Simulation summary

AgPd (space group P4/nmm) (2 + 2 superlattice) was studied in DFT (PBEsol), where its out-of-plane (c-axis) ρλ product equals 12.58 10⁻¹⁶ Ω m². Within r2SCAN meta-GGA, CaAg2As2 (space group P-3m1) is found to have an out-of-plane (c-axis) ρλ product of 17.16 10⁻¹⁶ Ω m². Within DFT (PBEsol), Al₃Au₂Zn (space group P4/mmm) is found to have an out-of-plane (c-axis) ρλ product of 31.27 10⁻¹⁶ Ω m². Ag₅Se (space group P-62m) was studied in r2SCAN meta-GGA, where its out-of-plane (c-axis) ρλ product equals 17.23 10⁻¹⁶ Ω m². Sr2P (space group I41/amd) was studied in r2SCAN meta-GGA, where its out-of-plane (c-axis) ρλ product equals 56.27 10⁻¹⁶ Ω m². Y₂ZrCu₃ (space group P-3m1) was studied in r2SCAN meta-GGA, where its out-of-plane (c-axis) ρλ product equals 16.86 10⁻¹⁶ Ω m². Within DFT (PBEsol), SrCuIn2Sn (space group I4mm) (on the lattice of SrAgIn2Sn) is found to have an out-of-plane (c-axis) ρλ product of 72.26 10⁻¹⁶ Ω m². MgSi4 (space group I4/m) was studied in r2SCAN meta-GGA, where its out-of-plane (c-axis) ρλ product equals 6.185 10⁻¹⁶ Ω m². BaAgSi (space group P6₃/mmc) (on the lattice of BaCuSi) was studied in DFT (PBEsol), where its out-of-plane (c-axis) ρλ product equals 38.49 10⁻¹⁶ Ω m². TaWN (space group P4/nmm) was studied in r2SCAN meta-GGA, where its out-of-plane (c-axis) ρλ product equals 77.08 10⁻¹⁶ Ω m². Within r2SCAN meta-GGA, La₃Sb₂Se (space group P-3m1) is found to have an out-of-plane (c-axis) ρλ product of 39.57 10⁻¹⁶ Ω m². MgPd₂Ga (space group P4/mmm) was studied in r2SCAN meta-GGA, where its out-of-plane (c-axis) ρλ product equals 9.252 10⁻¹⁶ Ω m². WRu₃Si₂ (space group P4/mmm) was studied in r2SCAN meta-GGA, where its out-of-plane (c-axis) ρλ product equals 26.77 10⁻¹⁶ Ω m². Within r2SCAN meta-GGA, IrNiSi (space group P4₂/mmc) is found to have an out-of-plane (c-axis) ρλ product of 12.56 10⁻¹⁶ Ω m². Ba₄SbP (space group P4/mmm) (on the lattice of Ba4AsP) was studied in DFT (PBEsol), where its out-of-plane (c-axis) ρλ product equals 37.17 10⁻¹⁶ Ω m². Within r2SCAN meta-GGA, ZnAgAl₂ (space group P4/mmm) is found to have an out-of-plane (c-axis) ρλ product of 8.402 10⁻¹⁶ Ω m². Within DFT (PBEsol), MgLaPd₂Si (space group I-4m2) (on the lattice of MgLaPd2Ga) is found to have an out-of-plane (c-axis) ρλ product of 19.07 10⁻¹⁶ Ω m². Hf₂IrAl₃ (space group R-3m) was studied in r2SCAN meta-GGA, where its out-of-plane (c-axis) ρλ product equals 12.90 10⁻¹⁶ Ω m². BaNiGe (space group P4/nmm) was studied in r2SCAN meta-GGA (remark: doubtful: two programs disagree under PBEsol), where its out-of-plane (c-axis) ρλ product equals 59.90 10⁻¹⁶ Ω m². LaAuZnGa₂ (space group I-4m2) (on the lattice of LaCuZnGa2) was studied in r2SCAN meta-GGA, where its out-of-plane (c-axis) ρλ product equals 11.20 10⁻¹⁶ Ω m². Ba3Y (space group P-6m2) was studied in DFT (PBEsol), where its out-of-plane (c-axis) ρλ product equals 44.93 10⁻¹⁶ Ω m². SrMgAl₄ (space group P6/mmm) was studied in r2SCAN meta-GGA, where its out-of-plane (c-axis) ρλ product equals 19.26 10⁻¹⁶ Ω m². SrMg₂AuGa (space group I4mm) was studied in DFT (PBEsol), where its out-of-plane (c-axis) ρλ product equals 12.39 10⁻¹⁶ Ω m². Within DFT (PBEsol), BaCuGaGe₂ (space group I-4m2) is found to have an out-of-plane (c-axis) ρλ product of 39.97 10⁻¹⁶ Ω m². Within r2SCAN meta-GGA, CaZn3Ga (space group I4mm) is found to have an out-of-plane (c-axis) ρλ product of 10.42 10⁻¹⁶ Ω m². Ta₂Mo₂GeSi (space group P4mm) was studied in DFT (PBEsol), where its out-of-plane (c-axis) ρλ product equals 22.98 10⁻¹⁶ Ω m². TaNbZn₂ (space group P4/mmm) was studied in r2SCAN meta-GGA, where its out-of-plane (c-axis) ρλ product equals 25.65 10⁻¹⁶ Ω m². Within r2SCAN meta-GGA, SrAuPdSi₂ (space group I-4m2) is found to have an out-of-plane (c-axis) ρλ product of 10.93 10⁻¹⁶ Ω m². Within r2SCAN meta-GGA, ZrTa₂Ru₃ (space group P4/mmm) is found to have an out-of-plane (c-axis) ρλ product of 9.194 10⁻¹⁶ Ω m². ZrMo2CN2 (space group I4mm) was studied in r2SCAN meta-GGA, where its out-of-plane (c-axis) ρλ product equals 153.7 10⁻¹⁶ Ω m². LuSc₂S₃ (space group P-3m1) was studied in r2SCAN meta-GGA, where its out-of-plane (c-axis) ρλ product equals 10.38 10⁻¹⁶ Ω m². Within SG4, LaCo₂B₂ (space group I4/mmm) (at 3 GPa) is found to have an out-of-plane (c-axis) ρλ product of 10.01 10⁻¹⁶ Ω m².